{"formula": "orthorhombic PtSiS", "sg": "Pca2_1, #29", "xc": "r2SCAN+rVV10", "formation energy [eV per atom]": -0.8}
{"formula": "monoclinic GeSi2H4", "sg": "P2_1/c, #14", "xc": "HSE06 hybrid DFT", "calculated band gap [eV]": 2.5}